{"compound": "Si6C5Ge", "space_group": "#6", "method": "WC", "density of states within about 0.4 eV of the Fermi energy [states/eV per atom]": 0.088}
{"compound": "Y5HfN6", "space_group": "#12", "system": "neutral Y vacancy (site 2 of 3), periodic cell with 36 atoms", "method": "PBEsol", "density of states within about 0.4 eV of the Fermi energy [states/eV per atom]": 0.088}
{"compound": "CaAg2IrF8", "space_group": "#10", "system": "neutral H in an interstitial position, periodic cell with 36 atoms", "method": "r2SCAN+D3(BJ)-ATM", "density of states within about 0.4 eV of the Fermi energy [states/eV per atom]": 0.290, "spin polarization near the Fermi level [%]": -44.59, "total magnetization of the cell [Bohr magnetons]": 2.189, "largest atomic spin magnetic moment [Bohr magnetons]": 0.632}
{"compound": "Pt3B", "space_group": "#182", "system": "Se-for-B substitution, substituted fraction x = 1/6", "method": "PBEsol", "density of states within about 0.4 eV of the Fermi energy [states/eV per atom]": 0.506}